First-principles data

In the lab, ZnO (wurtzite, P63mc) shows an electron affinity of 4.35 eV.
Task: estimate the HSE06 hybrid DFT result for a (10-10)-oriented ZnO surface [P6_3mc] (Zn3O3-terminated, with Zn3O3 beneath, from the bulk band edges).
Answer: electron affinity χ 4.54 eV

Task: estimate the r2SCAN with HSE06 band edges result for an oxygen interstitial (O_i) in β-PbTeO3 (in the growth that favours it most) (remark: further charges may be stable).
Answer: formation energy with the Fermi level at midgap 0.95 eV